DFT results

Crystal; Symmetry; Method; Remark; Enthalpy of formation [eV/atom]
TiMnNiAl intermetallic; F-43m, no. 216; PBEsol; -; -0.45
CdB₂O₄; Cccm, no. 66; PBEsol+D3(BJ); doubtful: it includes the strain energy of another functional's geometry; -2.05
indium aluminum sulfide (InAlS₃); R3c, no. 161; LDA; -; -0.92
LaZrZn6; P-6m2; MACE-MPA-0 (machine-learned potential); -; -0.23
CdHg3Sn4Se4; P3m1; MACE-MPA-0 (machine-learned potential); doubtful: it relaxed to a cell whose proportions differ from the given one's by over 8%; -0.23
Hg₃GeO₄; P1, no. 1; SevenNet-l3i5+D3(BJ) (machine-learned potential); -; -0.78
SrAu₂InSn intermetallic; Imm2, no. 44; OFR2; -; -0.50
silver aluminum tin selenide (AgAlSnSe₄); I-4, no. 82; PET-OMat-S+D3(BJ) (machine-learned potential); -; -0.47